DFT-r2SCAN predicts that Ni substituting for Pd in Pd2B [Pnnm] (12.5% Ni) has a mean density of states in a window of roughly ±0.4 eV centred on E$_F$ of 0.272 states/eV per atom. r²SCAN+rVV10 predicts that Hf substituting for Nb in NbW7 [P4/mmm] (1 in 4) has a mean density of states in a window of roughly ±0.4 eV centred on E$_F$ of 0.375 states/eV per atom. DFT-PBEsol predicts that a sulfur-on-phosphorus substitution in Pt$_6$Y$_2$P [C2/m, monoclinic] (25% S) has a mean density of states in a window of roughly ±0.4 eV centred on E$_F$ of 0.398 states/eV per atom. HISS gives a neutral rhodium vacancy in RhIr [R$\bar{3}$m, rhombohedral] (32-atom cell) a mean density of states in a window of roughly ±0.4 eV centred on E$_F$ of 0.700 states/eV per atom. DFT (LDA) gives Mg7ScRh2Ag6 [I4mm] a mean density of states in a window of roughly ±0.4 eV centred on E$_F$ of 0.322 states/eV per atom and a ΔE$_{mix}$ vs. P4/mmm Sc$_4$RhAg$_3$ and P4/mmm Mg$_4$RhAg$_3$ of -30.30 meV atom⁻¹. DFT-PBEsol gives a lithium-on-zinc substitution in ZnLaSi [P$\bar{6}$m2, hexagonal] (1 in 8) a mean density of states in a window of roughly ±0.4 eV centred on E$_F$ of 0.663 states/eV per atom. DFT-PBEsol predicts that Au$_3$PdSr$_4$ [Pmm2, orthorhombic] has a mean density of states in a window of roughly ±0.4 eV centred on E$_F$ of 0.506 states/eV per atom. BEEF-vdW predicts that a neutral boron vacancy (site 2 of 2) in Rh$_6$B$_2$Sn$_3$Bi$_2$ [P$\bar{6}$2m, hexagonal] (26-atom cell) has a mean density of states in a window of roughly ±0.4 eV centred on E$_F$ of 0.425 states/eV per atom. MVS predicts that Cd substituting for Au (6-fold site) in Au3Sb2 [P21/c] (1 in 18) has a mean density of states in a window of roughly ±0.4 eV centred on E$_F$ of 0.307 states/eV per atom. DFT-PBEsol predicts that AlPtCoTi [I$\bar{4}$m2, tetragonal] (remark: doubtful: the average over energy may be far from the value at the Fermi level itself, and can even change the other way) has a mean density of states in a window of roughly ±0.4 eV centred on E$_F$ of 0.630 states/eV per atom. DFT (LDA) gives hcp Mg a mean density of states in a window of roughly ±0.4 eV centred on E$_F$ of 0.349 states/eV per atom. HSE12s+SOC gives In2SbSe [C2/m] a mean density of states in a window of roughly ±0.4 eV centred on E$_F$ of 0.268 states/eV per atom. DFT-PBEsol predicts that Ta2TiC3 [P-3m1] has a mean density of states in a window of roughly ±0.4 eV centred on E$_F$ of 0.306 states/eV per atom. DFT-r2SCAN predicts that a neutral gallium vacancy in GaIn$_3$La$_3$ [P$\bar{1}$, triclinic] (28-atom cell) has a mean density of states in a window of roughly ±0.4 eV centred on E$_F$ of 0.856 states/eV per atom. DFT-PBEsol predicts that a neutral palladium antisite on the indium site (next to 7 Pd and 1 Pt) in In$_4$Pd$_3$Pt [R$\bar{3}$m, rhombohedral] (32-atom cell) has a mean density of states in a window of roughly ±0.4 eV centred on E$_F$ of 0.366 states/eV per atom. DFT-HSE06 gives Nb$_2$Zr$_4$C$_3$N$_3$ [C2/m, monoclinic] a mean density of states in a window of roughly ±0.4 eV centred on E$_F$ of 0.210 states/eV per atom. OFR2 predicts that a hafnium-on-titanium substitution in B11 AgTi [P4/nmm, tetragonal] (1 in 16) has a mean density of states in a window of roughly ±0.4 eV centred on E$_F$ of 0.554 states/eV per atom. DFT-HSE06 gives Zn$_6$Au$_2$CuTa$_3$ [Cmmm, orthorhombic] a mean density of states in a window of roughly ±0.4 eV centred on E$_F$ of 0.301 states/eV per atom and a ΔE$_{mix}$ vs. P4/mmm TaCuZn$_2$ and P4/mmm TaAuZn$_2$ of -9.452 meV atom⁻¹. DFT-r2SCAN gives FeY$_4$Ge$_8$ [Pmm2, orthorhombic] a mean density of states in a window of roughly ±0.4 eV centred on E$_F$ of 0.409 states/eV per atom, a spin polarization around the Fermi energy of -15.85 % and a highest spin moment of any atom of 2.144 μB. r²SCAN-L predicts that a neutral palladium antisite on the lanthanum site in Sn$_3$Pd$_2$IrLa$_3$ [P$\bar{6}$2m, hexagonal] (27-atom cell) has a mean density of states in a window of roughly ±0.4 eV centred on E$_F$ of 0.534 states/eV per atom. DFT-r2SCAN predicts that B substituting for N in Sc4NS [C2/m] (1 in 6) has a mean density of states in a window of roughly ±0.4 eV centred on E$_F$ of 0.628 states/eV per atom. r²SCAN+rVV10 gives an arsenic-on-tungsten substitution in δ-WN (1 in 18) a mean density of states in a window of roughly ±0.4 eV centred on E$_F$ of 0.468 states/eV per atom. DFT-PBEsol gives Pd substituting for Co in Ir2CoPt [P4mm] (1 in 8) a mean density of states in a window of roughly ±0.4 eV centred on E$_F$ of 1.173 states/eV per atom, a spin polarization around the Fermi energy of -13.51 %, a total spin magnetic moment of the cell of 10.4 μB and a highest spin moment of any atom of 1.532 μB. DFT (LDA) predicts that ordered V$_3$Sn$_{0.5}$Ge$_{0.5}$ [Pm$\bar{3}$, cubic] has a mean density of states in a window of roughly ±0.4 eV centred on E$_F$ of 1.347 states/eV per atom. DFT (LDA) gives an indium-on-bismuth substitution in BiY$_2$O$_2$ [I4/mmm, tetragonal] (1 in 5) a mean density of states in a window of roughly ±0.4 eV centred on E$_F$ of 0.229 states/eV per atom. DFT-PBEsol gives an osmium-on-iron substitution in Rh$_4$Fe [I4/mmm, tetragonal] (1 in 5) (remark: not the ground state) a mean density of states in a window of roughly ±0.4 eV centred on E$_F$ of 1.280 states/eV per atom, a spin polarization around the Fermi energy of 2.36 %, a total spin magnetic moment of the cell of 9.313 μB and a highest spin moment of any atom of 2.404 μB. DFT-r2SCAN gives Lu substituting for Sr in Sr2Cu3O5 [Cmmm] (1 in 8) a mean density of states in a window of roughly ±0.4 eV centred on E$_F$ of 0.249 states/eV per atom. r²SCAN+rVV10 predicts that Ga$_8$Pt$_5$NiSr$_2$ [I4/mmm, tetragonal] (close pair) (remark: doubtful) has a mean density of states in a window of roughly ±0.4 eV centred on E$_F$ of 0.413 states/eV per atom. r²SCAN+D3(BJ)-ATM gives Zn$_2$Au$_4$YMg [R$\bar{3}$m, rhombohedral] a mean density of states in a window of roughly ±0.4 eV centred on E$_F$ of 0.349 states/eV per atom. r²SCAN+rVV10 predicts that a ruthenium-on-iron substitution (site 2 of 4) in NiPt$_4$Fe$_4$Mn [P4mm, tetragonal] (12.5% Ru) (remark: not the ground state) has a mean density of states in a window of roughly ±0.4 eV centred on E$_F$ of 0.644 states/eV per atom, a spin polarization around the Fermi energy of -32.69 %, a total spin magnetic moment of the cell of 34.2 μB and a highest spin moment of any atom of 3.845 μB. WC predicts that Pt substituting for Pd (site 4 of 4) in Sc2Pd9Te [P4/mmm] (11.1% Pt) has a mean density of states in a window of roughly ±0.4 eV centred on E$_F$ of 0.646 states/eV per atom. DFT-HSE06 gives a neutral titanium antisite on the palladium site in AlZnPdTi [F$\bar{4}$3m, cubic] (32-atom cell) a mean density of states in a window of roughly ±0.4 eV centred on E$_F$ of 0.285 states/eV per atom.